First-principles data

W/o-ZrO$_{2}$/W stack in short circuit ((001)-oriented Pca2_1 film, (110)-oriented metal), 8 cation planes thick, bcc W strained to fit the film, abrupt single-domain model, polarization counted from cubic fluorite, with 1/2 O added and 1/2 H added for each outermost cation at its top interface | PBEsol with a finer k-mesh on r²SCAN+rVV10 geometries (remark: not checked against measurements) | energy asymmetry between the polar states, E(P$_{up}$) − E(P$_{down}$): 0.08 J/m^2
shorted thin-film capacitor of wurtzite-structured AlN(0001) with Ti-terminated TiN(111) as top and bottom electrodes, 8 cation planes thick, rock-salt TiN strained to fit the film, abrupt single-domain model, with 1/3 N added for each outermost cation at its top interface | PBEsol with a finer k-mesh on r²SCAN+rVV10 geometries (remark: not checked against measurements) | energy asymmetry between the polar states, E(P$_{up}$) − E(P$_{down}$): -1.67 J/m^2